Relaxed structures from a DFT study of GaAlAs2 (P-4m2) with S on 3.12% of the As sites (6.8×10²⁰ cm⁻³); ordered alloy, periodic array of neutral dopants, at the undoped r2SCAN lattice

They can include metastable forms, forms that only their symmetry keeps from distorting, and reference structures, such as a clean host or a free molecule. Many lattices were held, and may come from another functional.

A doped cell (16 Al, 31 As, 16 Ga and 1 S atoms), relaxed in r2SCAN on the undoped crystal's lattice:
64
Lattice="8.0284 8.0284 0 -8.0284 8.0284 0 0 8.0284 11.3381" pbc="T T T"
Ga -4.007 8.028 -0.001
Ga 4.005 8.027 0
Ga -4.006 12.045 0.001
Ga 4.007 12.044 0.001
As -4.014 6.022 1.421
As 0 6.032 1.44
As 4.015 6.022 1.422
As -4.053 10.035 1.42
As 0 10.04 1.431
As 4.052 10.034 1.42
As 0 14.05 1.439
S 0 2.009 1.456
Al -2.015 6.026 2.836
Al 2.015 6.025 2.836
Al -6.06 10.036 2.83
Al -2.025 10.036 2.832
Al 2.025 10.036 2.833
Al 6.059 10.037 2.831
Al -2.014 14.048 2.836
Al 2.015 14.048 2.836
As -2.012 8.031 4.24
As 2.012 8.03 4.24
As -6.04 12.038 4.229
As -2.012 12.042 4.239
As 2.011 12.042 4.24
As 6.04 12.038 4.23
As -1.987 16.063 4.231
As 1.988 16.063 4.231
Ga 0 4.018 5.677
Ga -4.019 8.039 5.661
Ga 0 8.028 5.66
Ga 4.02 8.039 5.661
Ga -4.021 12.039 5.66
Ga 0 12.047 5.658
Ga 4.02 12.04 5.661
Ga 0 16.057 5.679
As 0 6.027 7.094
As -4.018 10.039 7.089
As 0 10.038 7.079
As 4.019 10.039 7.088
As 0 14.047 7.094
As -4.014 14.053 7.089
As 4.014 14.054 7.09
As 0 18.067 7.097
Al -2.004 10.038 8.485
Al 2.004 10.039 8.484
Al -2.005 14.049 8.503
Al 2.005 14.049 8.504
Al -6.023 14.055 8.504
Al 6.023 14.054 8.504
Al -2.008 18.065 8.504
Al 2.008 18.065 8.503
As -2.015 12.03 9.917
As 2.015 12.03 9.916
As -6.014 16.075 9.915
As -2.007 16.056 9.911
As 2.006 16.056 9.911
As 6.013 16.074 9.916
As -2.007 20.075 9.911
As 2.008 20.075 9.911
Ga 0.001 12.112 11.306
Ga -0.001 16.066 11.333
Ga 0.001 20.072 11.332
Ga 0 24.025 11.304
